BSF (Amm2); PBEsol+D3(BJ) (remark: without LO-TO splitting); highest zone-center phonon frequency: 1338 cm⁻¹
α-Sn (Fd-3m); DFT (PBEsol); mean lattice thermal conductivity at 300 K: 19.09 W/(m K); mean lattice thermal conductivity at 300 K with a single isotope of each element: 20.05 W/(m K) [experiment: Sn (I41/amd): thermal conductivity 62.2 W/(m K) (solid metal)]
Ca4AsSeSCl (I-4m2), +0.5% uniaxial strain along [100]; HLE17; calculated band gap: 1.9 eV
Nb2PbC (P6_3/mmc, no. 194); HSE12; lowest optical phonon at the zone centre (negative if imaginary): 52.58 cm⁻¹
Pd3Sn4 (C2/m); DFT (PBEsol); formation energy: -0.5 eV per atom
Ba2YO4 (I4/mmm); HSEsol; density of states within about 0.2 eV of the Fermi level: 0.808 states/eV per atom
CdZn4Se4Te (R3m, no. 160), at a pressure of 1 GPa; DFT-LDA; volume: 24 Å³ per atom
ordered Mg0.6Zn0.4O (R-3m, no. 166); PET-OMat-S (machine-learned potential); bulk modulus: 152 GPa
SnMo3Se2Te6 (P3m1, no. 156); r2SCAN+rVV10; formation energy: -0.3 eV per atom
NaLiSrSiO4 (I-4); AM05; volume: 12 Å³ per atom
LuAgF4 (P4/mmm, no. 123); DFT-LDA (remark: doubtful); hole mass (harmonic mean over directions): 6.659 m_e
GaIn2AlN4 (I-4); DFT (PBEsol); shear modulus (Hill average): 78.81 GPa; Young's modulus (Hill average): 203.6 GPa; elastic constant C11: 227.3 GPa; elastic constant C12: 133.0 GPa; elastic constant C13: 134.2 GPa
LaNi (Cmcm, no. 63); DFT (PBEsol); density of states within about 0.2 eV of the Fermi level: 0.832 states/eV per atom; mean Fermi velocity: 3.978 10⁵ m/s; Drude plasma energy (mean over directions): 4.634 eV; resistivity times mean free path, ρλ (mean over directions): 11.14 10⁻¹⁶ Ω m²
Nb2TaTiSi2 (Immm, no. 71); OFR2 (remark: doubtful: it includes the strain energy of another functional's geometry); energy of mixing from NbTiSi and NbTaSi in the I4/mmm structure: -11.90 meV/atom
NaAgC2 (P4/mmm); DFT-LDA; bulk modulus: 51 GPa
RbAlSbH (P3m1, no. 156); DFT (PBEsol); lowest optical phonon at the zone centre (negative if imaginary): 73.63 cm⁻¹; mean electronic relative permittivity: 7.272; long-wavelength refractive index (mean over directions): 2.697; birefringence (extraordinary less ordinary index): -0.731